* reaction of adsorbed cyclo[C(C(C)(CH₃))CHCHC(CH₃)CHCH] with adsorbed O to adsorbed cyclo[C(C(C)(CH₃))CHCHC(CH₂)CHCH] and OH on Ru(0001): harmonic transition-state theory on RPBE//rev-vdW-DF2 common logarithm of the rate constant of the forward reaction in s⁻¹ per site, at 200 °C and unit coverages -4.1, common logarithm of the rate constant of the forward reaction in s⁻¹ per site, at 300 °C and unit coverages -1.1, common logarithm of the rate constant of the forward reaction in s⁻¹ per site, at 400 °C and unit coverages 1.0, lg(k_rev/s⁻¹) at 300 °C, site-normalised, unit coverages 3.4
* Mo–F bond cleavage (MoF* → Mo* + F*) on the Si termination of hexagonal MoSi₂(10-11): harmonic transition-state theory on r2SCAN+rVV10//rev-vdW-DF2 (remark: the same calculation in rev-vdW-DF2 missed its lab check on barriers; the saddle has no imaginary mode on a rigid slab; an earlier saddle may be higher) log10(k1/s⁻¹), forward step, T = 200 °C 0.7, log10(k1/s⁻¹), forward step, T = 300 °C 2.8, log10(k1/s⁻¹), forward step, T = 400 °C 4.2, lg(k_rev/s⁻¹) at 300 °C, site-normalised, unit coverages 10.1
* the reaction CH3NH2* → CH2NH2* + H* on Mo(111): harmonic transition-state theory on r2SCAN+rVV10//rev-vdW-DF2 (remark: the same calculation in rev-vdW-DF2 missed its lab check on barriers) log10(k1/s⁻¹), forward step, T = 200 °C 5.5, log10(k1/s⁻¹), forward step, T = 300 °C 6.7, log10(k1/s⁻¹), forward step, T = 400 °C 7.6, lg(k_rev/s⁻¹) at 300 °C, site-normalised, unit coverages 2.6, log10 of the reaction probability per incident gas molecule at 300 °C 0.0
* AlF* + H* → Al* + HF* on the Ir(111) surface: harmonic transition-state theory on RPBE//rev-vdW-DF2 (remark: a lower minimum lies just before the saddle; no saddle was found on the path) common logarithm of the rate constant of the forward reaction in s⁻¹ per site, at 200 °C and unit coverages -11.5, common logarithm of the rate constant of the forward reaction in s⁻¹ per site, at 300 °C and unit coverages -6.8, common logarithm of the rate constant of the forward reaction in s⁻¹ per site, at 400 °C and unit coverages -3.6